DFT results

Crystal; Case; Method; Remark; Result
amorphous In-Ga-Zn oxide (In:Ga:Zn = 1:4:1); O atom (bonded to 1 In and 2 Ga at 1.84 to 2.14 Å), defect-free, quenched sample 4; DFT (r2SCAN); "such values missed their lab check; a learned potential made the glass"; "¹⁷O QCC (C_Q) 3.25 MHz; ηQ 0.61"
amorphous In-Ga-O with In:Ga = 1:5; "O atom (bonded to 1 In and 2 Ga; 3.74 Å from the defect) at an O vacancy (charge 0; the missing O was bonded to 3 Ga; nearest metals Ga at 1.5 Å, Ga at 1.5 Å, Ga at 3.4 Å, Ga at 3.7 Å and Ga at 3.7 Å)"; DFT (r2SCAN); "such values missed their lab check; a learned potential made the glass; includes a lasting rearrangement of the glass; the sign means little, as η is near 1"; "¹⁷O QCC (C_Q) 4.12 MHz; ηQ 0.92"
amorphous In-Zn oxide (In:Zn = 1:1); "O atom (bonded to 4 In; 3.37 Å from the defect) at interstitial H (charge -1; as a hydroxyl; nearest metals In at 2.6 Å, Zn at 2.6 Å, In at 2.6 Å, In at 2.9 Å and Zn at 2.9 Å)"; DFT (r2SCAN); "such values missed their lab check; a learned potential made the glass; metals trap two of the electrons, and in HSE06 such forms are almost never as stable as charge +1; includes a lasting rearrangement of the glass"; "¹⁷O QCC (C_Q) 2.01 MHz; ηQ 0.45"
amorphous In-Zn-O with In:Zn = 1:5; O atom (bonded to 2 In and 2 Zn at 1.98 to 2.20 Å), defect-free, quenched sample 3; DFT (r2SCAN); "such values missed their lab check; a learned potential made the glass; the sign means little, as η is near 1"; "¹⁷O QCC (C_Q) -2.89 MHz; ηQ 0.95"
amorphous Ga-Zn oxide (Ga:Zn = 1:1); "O atom (bonded to 2 Ga and 1 Zn; 2.77 Å from the defect) at interstitial H (charge -1; as H on metal; nearest metals Zn at 1.7 Å, Zn at 1.7 Å, Ga at 2.6 Å, Ga at 3.0 Å and Zn at 3.4 Å)"; HSE06 on r2SCAN geometries; "such values missed their lab check; a learned potential made the glass; the structure isn't a minimum in HSE06; usually not the lowest form at this charge"; ¹⁷O QCC (C_Q) 5.15 MHz
amorphous Ga-Zn-O with Ga:Zn = 2:1; "O atom (bonded to 2 Ga and 1 Zn; 3.71 Å from the defect) at interstitial H (charge +1; as a hydroxyl; nearest metals Ga at 2.3 Å, Zn at 2.6 Å, Zn at 2.6 Å, Ga at 3.0 Å and Zn at 3.3 Å)"; HSE06 on r2SCAN geometries; "such values missed their lab check; a learned potential made the glass"; ¹⁷O QCC (C_Q) 4.65 MHz
InGaZnO4 with an amorphous structure; "O atom (bonded to 2 In and 1 Ga; 3.47 Å from the defect) at an O vacancy (charge +2; the missing O was bonded to 3 In; nearest metals In at 2.1 Å, In at 2.2 Å, In at 2.4 Å, Ga at 3.2 Å and In at 3.3 Å)"; HSE06 on r2SCAN geometries; "such values missed their lab check; a learned potential made the glass"; ¹⁷O QCC (C_Q) 4.68 MHz
amorphous Ga-Zn-O with Ga:Zn = 5:1; "O atom (bonded to 3 Ga; 2.73 Å from the defect) (the higher in coupling of 2 such) at an O vacancy with one H 2.9 Å away (charge -1; as H on metal; the missing O was bonded to 3 Ga; the metals nearest to the vacant site are Ga at 1.5 Å, Ga at 1.6 Å, Ga at 2.1 Å, Ga at 3.1 Å and Ga at 3.5 Å)"; LAK on r2SCAN geometries; "such values missed their lab check; a learned potential made the glass; metals trap two of the electrons"; ¹⁷O QCC (C_Q) 5.43 MHz
amorphous phase of In-Ga-Zn-O with 3:2:1 cation stoichiometry; O atom (bonded to 2 In and 1 Ga at 1.82 to 2.10 Å), defect-free, quenched sample 8; DFT (r2SCAN); "such values missed their lab check; a learned potential made the glass"; "¹⁷O QCC (C_Q) 4.15 MHz; ηQ 0.71"
amorphous phase of In-Ga-Zn-O with 2:3:1 cation stoichiometry; "O atom (bonded to 2 Ga and 1 Zn; to 2 Ga and 2 Zn without the defect; 3.72 Å from the defect) at interstitial H (charge -1; as a hydroxyl; nearest metals Zn at 2.3 Å, Ga at 2.5 Å, In at 2.7 Å, In at 3.0 Å and Ga at 3.1 Å)"; LAK on r2SCAN geometries; "such values missed their lab check; a learned potential made the glass; it may ionize in a larger cell; metals trap two of the electrons, and in HSE06 such forms are almost never as stable as charge +1; includes a lasting rearrangement of the glass"; ¹⁷O QCC (C_Q) 5.34 MHz
amorphous In-Ga-O with In:Ga = 2:1; "O atom (bonded to 2 In and 2 Ga; 3.57 Å from the defect) at an O vacancy (charge +2; the missing O was bonded to 2 In and 1 Ga; nearest metals Ga at 2.0 Å, In at 2.2 Å, In at 2.6 Å, In at 3.0 Å and Ga at 3.4 Å)"; HSE06 on r2SCAN geometries; "such values missed their lab check; a learned potential made the glass"; ¹⁷O QCC (C_Q) 3.09 MHz
amorphous phase of In-Ga-Zn-O with 1:2:1 cation stoichiometry; "O atom (bonded to 1 In, 1 Ga and 1 Zn; 2.81 Å from the defect) at an O vacancy (charge 0; the missing O was bonded to 2 Ga and 1 Zn; nearest metals Ga at 1.6 Å, Ga at 1.9 Å, Zn at 2.6 Å, Ga at 3.0 Å and Ga at 3.1 Å)"; HSE06 on r2SCAN geometries; "such values missed their lab check; a learned potential made the glass"; ¹⁷O QCC (C_Q) 5.13 MHz
amorphous phase of In-Ga-Zn-O with 4:1:1 cation stoichiometry; "O atom (bonded to 3 In and 1 Ga; 3.22 Å from the defect) at an O vacancy (charge +2; the missing O was bonded to 4 In; nearest metals In at 2.2 Å, In at 2.5 Å, In at 2.5 Å, In at 2.6 Å and In at 3.1 Å)"; DFT (r2SCAN); "such values missed their lab check; a learned potential made the glass"; "¹⁷O QCC (C_Q) -2.98 MHz; ηQ 0.82"
amorphous In-Ga-O with In:Ga = 3:1; "O atom (of a hydroxyl; neighbours Ga at 2.24 Å (which has 6 O), In at 2.26 Å (5 O), In at 2.28 Å (6 O); H at 0.969 Å; 0.97 Å from the defect) at interstitial H (charge -1; as a hydroxyl; nearest metals Ga at 2.4 Å, In at 2.6 Å, In at 2.7 Å, In at 2.8 Å and In at 2.9 Å)"; LAK on r2SCAN geometries; "such values missed their lab check; a learned potential made the glass; metals trap two of the electrons, and in HSE06 such forms are almost never as stable as charge +1; includes a lasting rearrangement of the glass"; "¹⁷O QCC (C_Q) -6.96 MHz; ηQ 0.28"
amorphous phase of In-Ga-Zn-O with 5:1:6 cation stoichiometry; "O atom (neighbours Zn at 1.97 Å (which has 4 O), Zn at 1.97 Å (4 O), Zn at 2.03 Å (5 O), In at 2.26 Å (6 O); 3.99 Å from the defect) at an O vacancy holding one H (charge -1; as H on metal; the missing O was bonded to 4 In; nearest metals In at 1.5 Å, In at 2.1 Å, In at 2.2 Å, In at 2.5 Å and Zn at 3.7 Å)"; LAK on r2SCAN geometries; "such values missed their lab check; a learned potential made the glass; it may ionize in a larger cell; metals trap two of the electrons, and in HSE06 such forms are almost never as stable as charge +1; the sign means little, as η is near 1"; "¹⁷O QCC (C_Q) 1.76 MHz; ηQ 0.99"
amorphous In-Zn-O with In:Zn = 2:1; "O atom (bonded to 3 In and 1 Zn; 3.38 Å from the defect) at an O vacancy (charge +2; the missing O was bonded to 4 In and 1 Zn; nearest metals In at 2.3 Å, In at 2.3 Å, Zn at 2.4 Å, In at 2.4 Å and In at 2.5 Å)"; LAK on r2SCAN geometries; "such values missed their lab check; a learned potential made the glass"; ¹⁷O QCC (C_Q) 2.36 MHz
amorphous In-Ga-Zn oxide (In:Ga:Zn = 10:1:1); O atom (bonded to 4 In at 2.11 to 2.53 Å), defect-free, quenched sample 7; DFT (r2SCAN); "such values missed their lab check; a learned potential made the glass"; "¹⁷O QCC (C_Q) -1.01 MHz; ηQ 0.84"
amorphous phase of In-Ga-Zn-O with 1:1:2 cation stoichiometry; "O atom (neighbours Zn at 1.92 Å (which has 4 O), Zn at 1.96 Å (3 O), Zn at 1.98 Å (3 O), In at 2.20 Å (5 O); 2.82 Å from the defect) at an O vacancy holding two H (charge 0; as two H on metals; the missing O was bonded to 1 Ga and 2 Zn; nearest metals Ga at 1.9 Å, Zn at 1.9 Å, Zn at 2.1 Å, Zn at 3.1 Å and Ga at 3.3 Å)"; LAK on r2SCAN geometries; "such values missed their lab check; a learned potential made the glass"; "¹⁷O QCC (C_Q) -2.59 MHz; ηQ 0.42"
amorphous In-Ga-O with In:Ga = 1:2; O atom (bonded to 2 In and 1 Ga at 1.84 to 2.16 Å), defect-free, quenched sample 4; DFT (r2SCAN); "such values missed their lab check; a learned potential made the glass"; "¹⁷O QCC (C_Q) 6.12 MHz; ηQ 0.51"
amorphous In-Ga-Zn oxide (In:Ga:Zn = 2:1:3); "O atom (bonded to 2 In and 2 Zn; 2.35 Å from the defect) at interstitial H (charge -1; as H on metal; nearest metals Zn at 1.9 Å, In at 1.9 Å, Zn at 2.1 Å, Zn at 2.2 Å and In at 3.4 Å)"; LAK on r2SCAN geometries; "such values missed their lab check; a learned potential made the glass; usually not the lowest form at this charge; includes a lasting rearrangement of the glass"; ¹⁷O QCC (C_Q) -4.05 MHz
Ga2O3 with an amorphous structure; "O atom (bonded to 3 Ga; 3.11 Å from the defect) at interstitial H (charge -1; as H on metal; nearest metals Ga at 1.5 Å, Ga at 2.4 Å, Ga at 3.1 Å, Ga at 3.2 Å and Ga at 3.3 Å)"; LAK on r2SCAN geometries; "such values missed their lab check; a learned potential made the glass; usually not the lowest form at this charge"; ¹⁷O QCC (C_Q) 4.83 MHz
amorphous phase of In-Ga-Zn-O with 3:1:1 cation stoichiometry; "O atom (bonded to 1 In, 1 Ga and 1 Zn; 2.64 Å from the defect) at an O vacancy (charge 0; the missing O was bonded to 1 In and 2 Ga; nearest metals In at 1.5 Å, Ga at 1.6 Å, Ga at 2.4 Å, Zn at 2.7 Å and In at 3.4 Å)"; LAK on r2SCAN geometries; "such values missed their lab check; a learned potential made the glass; the sign means little, as η is near 1"; ¹⁷O QCC (C_Q) -3.44 MHz
amorphous Ga-Zn oxide (Ga:Zn = 1:5); O atom (bonded to 1 Ga and 3 Zn at 1.85 to 2.23 Å), defect-free, quenched sample 4; DFT (r2SCAN); "such values missed their lab check; a learned potential made the glass"; "¹⁷O QCC (C_Q) 3.90 MHz; ηQ 0.23"
amorphous In-Ga-Zn oxide (In:Ga:Zn = 2:1:2); "O atom (bonded to 3 In and 1 Zn; 3.40 Å from the defect) at an O vacancy (charge +2; the missing O was bonded to 3 In; nearest metals In at 2.3 Å, In at 2.4 Å, In at 2.5 Å, Zn at 3.2 Å and In at 3.4 Å)"; HSE06 on r2SCAN geometries; "such values missed their lab check; a learned potential made the glass; includes a lasting rearrangement of the glass"; ¹⁷O QCC (C_Q) -3.36 MHz
amorphous In-Ga-Zn oxide (In:Ga:Zn = 1:3:2); O atom (bonded to 2 Ga and 1 Zn at 1.85 to 2.00 Å), defect-free, quenched sample 8; DFT (r2SCAN); "such values missed their lab check; a learned potential made the glass"; "¹⁷O QCC (C_Q) 4.99 MHz; ηQ 0.28"
In2O3 with an amorphous structure; O atom (bonded to 4 In at 2.11 to 2.64 Å), defect-free, quenched sample 5; DFT (r2SCAN); "such values missed their lab check; a learned potential made the glass"; "¹⁷O QCC (C_Q) 2.04 MHz; ηQ 0.57"
amorphous phase of In-Ga-Zn-O with 3:1:2 cation stoichiometry; "O atom (bonded to 2 In and 2 Zn; 2.70 Å from the defect) at interstitial H (charge -1; as H on metal; nearest metals In at 1.8 Å, Zn at 2.0 Å, Ga at 2.7 Å, In at 2.8 Å and Zn at 2.9 Å)"; LAK on r2SCAN geometries; "such values missed their lab check; a learned potential made the glass; usually not the lowest form at this charge; includes a lasting rearrangement of the glass"; ¹⁷O QCC (C_Q) 2.27 MHz
amorphous In-Ga-O with In:Ga = 1:1; O atom (bonded to 3 Ga at 1.85 to 2.04 Å), defect-free, quenched sample 7; HSE06 on r2SCAN geometries; "such values missed their lab check; a learned potential made the glass"; ¹⁷O QCC (C_Q) 4.87 MHz
amorphous Ga-Zn oxide (Ga:Zn = 1:2); "O atom (bonded to 5 Zn; to 4 Zn without the defect; 3.34 Å from the defect) at interstitial H (charge -1; as a hydroxyl; nearest metals Zn at 2.4 Å, Zn at 2.6 Å, Zn at 2.6 Å, Zn at 2.6 Å and Zn at 2.7 Å)"; LAK on r2SCAN geometries; "such values missed their lab check; a learned potential made the glass; metals trap two of the electrons, and in HSE06 such forms are almost never as stable as charge +1; includes a lasting rearrangement of the glass"; ¹⁷O QCC (C_Q) -4.00 MHz
amorphous In-Zn oxide (In:Zn = 5:1); "O atom (bonded to 3 In; 3.91 Å from the defect) (the lower in coupling of 2 such) at interstitial H (charge -1; as a hydroxyl; nearest metals In at 2.5 Å, In at 2.6 Å, In at 2.6 Å, In at 2.8 Å and In at 2.9 Å)"; DFT (r2SCAN); "such values missed their lab check; a learned potential made the glass; it may ionize in a larger cell; metals trap two of the electrons, and in HSE06 such forms are almost never as stable as charge +1"; "¹⁷O QCC (C_Q) 4.89 MHz; ηQ 0.57"